Calculated properties

Compound & Symmetry & Case & Theory & Remark & Result \\
\hline
W$_2$TiN$_3$ & Cm & - & AM05 & - & density of states N(E) averaged over approximately E$_F$ ± 0.2 eV 0.321 states/eV per atom \\
IrPt$_2$Ge & Fmmm & - & DFT-LDA & - & density of states N(E) averaged over approximately E$_F$ ± 0.2 eV 0.662 states/eV per atom \\
Pd$_3$Ti$_2$Mg & P4/mmm & - & LDA+SOC & - & density of states N(E) averaged over approximately E$_F$ ± 0.2 eV 1.018 states/eV per atom \\
Y2TeSe & R3m & +1.5% uniaxial strain along [11-20], other dimensions held & HSE12s & - & density of states N(E) averaged over approximately E$_F$ ± 0.2 eV 0.115 states/eV per atom; E(ε) − E(0) 2.180 meV/atom; longitudinal stress in uniaxial tension (+) or compression (−) 1.745 GPa \\
AlRuTaTi & Pmmm & - & GGA-PBEsol & - & density of states N(E) averaged over approximately E$_F$ ± 0.2 eV 0.831 states/eV per atom; Fermi-surface average of v$_F$ 3.817 10⁵ m/s; unscreened plasma energy averaged over polarisation directions 5.028 eV; direction-averaged ρλ 9.221 10⁻¹⁶ Ω m² \\
IrPd & P4/mmm & - & r²SCAN & - & density of states N(E) averaged over approximately E$_F$ ± 0.2 eV 1.137 states/eV per atom; Fermi-surface average of v$_F$ 4.286 10⁵ m/s; unscreened plasma energy averaged over polarisation directions 7.823 eV; Drude plasma frequency for light polarized in the basal plane 7.952 eV; Drude plasma energy ħω_p along the c axis 7.559 eV; direction-averaged ρλ 4.956 10⁻¹⁶ Ω m² \\
VNiInBr$_6$ & P312 & - & HSE & not the ground state & density of states N(E) averaged over approximately E$_F$ ± 0.2 eV 0.037 states/eV per atom; spin polarization ratio near the Fermi energy -44.10 %; largest local spin magnetic moment μ$_{spin}$ 2.627 μB \\
Sn$_2$Ir$_2$Mg & P-3m1 & - & LDA+SOC & - & density of states N(E) averaged over approximately E$_F$ ± 0.2 eV 0.436 states/eV per atom \\
ordered MnIn$_{0.5}$Ga$_{0.5}$ & P4/mmm & - & PBEsol+SOC & - & density of states N(E) averaged over approximately E$_F$ ± 0.2 eV 0.455 states/eV per atom; largest local spin magnetic moment μ$_{spin}$ 2.520 μB; magnitude of the largest atomic orbital magnetic moment 0.020 μB \\
Zn$_2$SnMgTe$_4$ & C2/m & - & r²SCAN & - & density of states N(E) averaged over approximately E$_F$ ± 0.2 eV 0.131 states/eV per atom \\
Al$_2$GaAs$_3$ & Immm & - & rSCAN & - & density of states N(E) averaged over approximately E$_F$ ± 0.2 eV 0.450 states/eV per atom \\
ordered ZrS$_{0.5}$SeTe$_{0.5}$ & P3m1 & - & optB86b-vdW & - & density of states N(E) averaged over approximately E$_F$ ± 0.2 eV 0.227 states/eV per atom \\
Ga$_4$CuPd & P4/mmm & - & r²SCAN & doubtful: two programs disagree under PBEsol & density of states N(E) averaged over approximately E$_F$ ± 0.2 eV 0.303 states/eV per atom; unscreened plasma energy averaged over polarisation directions 7.832 eV; Drude plasma frequency for light polarized in the basal plane 8.061 eV; Drude plasma energy ħω_p along the c axis 7.353 eV; direction-averaged ρλ 9.254 10⁻¹⁶ Ω m²; ρ$_{0λ}$ within the basal plane 8.733 10⁻¹⁶ Ω m² \\
NiTi$_2$ & I4/mcm & in the Hf$_2$Ni lattice & HSE12s & - & density of states N(E) averaged over approximately E$_F$ ± 0.2 eV 0.665 states/eV per atom \\
Ni$_2$Te & Cmcm & +1.5% isotropic strain within the (010) plane & rMS-RPBEl & - & density of states N(E) averaged over approximately E$_F$ ± 0.2 eV 1.084 states/eV per atom \\
Mn$_3$Al$_2$Nb & P4/mmm & in the HfAl$_2$Mn$_3$ lattice & r²SCAN & - & density of states N(E) averaged over approximately E$_F$ ± 0.2 eV 0.557 states/eV per atom; spin polarization ratio near the Fermi energy -9.21 %; largest local spin magnetic moment μ$_{spin}$ 3.660 μB \\
Ag$_3$Mg & Pmmm & - & GGA-PBEsol & - & density of states N(E) averaged over approximately E$_F$ ± 0.2 eV 0.291 states/eV per atom; Fermi-surface average of v$_F$ 10.86 10⁵ m/s; modulus of rigidity (Hill average) 29.74 GPa; aggregate Young's modulus Y (VRH) 80.65 GPa; unscreened plasma energy averaged over polarisation directions 8.153 eV; direction-averaged ρλ 9.429 10⁻¹⁶ Ω m² \\
MgRh2Ga & Fm-3m & on the lattice of MgRh2Si & HSE & - & density of states N(E) averaged over approximately E$_F$ ± 0.2 eV 0.204 states/eV per atom; Fermi-surface average of v$_F$ 11.12 10⁵ m/s \\
TaWNb2P4 & Fmm2 & - & HSE & - & density of states N(E) averaged over approximately E$_F$ ± 0.2 eV 0.254 states/eV per atom \\
HfRuRhIn & F-43m & - & GGA-PBEsol & - & density of states N(E) averaged over approximately E$_F$ ± 0.2 eV 0.121 states/eV per atom; modulus of rigidity (Hill average) 99.79 GPa; aggregate Young's modulus Y (VRH) 257.1 GPa; elastic stiffness c11 318.4 GPa; elastic stiffness c12 144.6 GPa; elastic stiffness c44 109.4 GPa \\
ordered PbSi$_{1.5}$Ge$_{0.5}$C$_2$ & R3m & external pressure of 6 GPa & GGA-PBEsol & - & density of states N(E) averaged over approximately E$_F$ ± 0.2 eV 0.126 states/eV per atom \\
Bi$_2$PS & R-3m & - & WC & - & density of states N(E) averaged over approximately E$_F$ ± 0.2 eV 0.423 states/eV per atom; Fermi-surface average of v$_F$ 9.015 10⁵ m/s \\
Ag2Cu & P63/mmc & - & LDA+SOC & - & density of states N(E) averaged over approximately E$_F$ ± 0.2 eV 0.282 states/eV per atom \\
ordered Ge$_{1.5}$Sn$_{1.5}$C & Cm & - & AM05 & - & density of states N(E) averaged over approximately E$_F$ ± 0.2 eV 0.126 states/eV per atom \\